| Formula | Symmetry | Case | Method | Remark | Result |
|---|---|---|---|---|---|
| Cu3AgBi2O6 | P21/c | - | AM05 | - | DOS near EF (about ±0.4 eV) 0.424 states/eV per atom |
| Ca2GaGe4Zn3 | C222 | cadmium on the zinc site (4-fold site), 1/9 substitution | DFT (PBEsol) | doubtful: it relaxed to a cell whose proportions differ from the given one's by over 8% | ΔE_sub 0.27 eV |